Calculated properties

[r2SCAN+rVV10] ordered BaTe0.5Se1.5 (#71): ΔHf = -1.58 eV atom⁻¹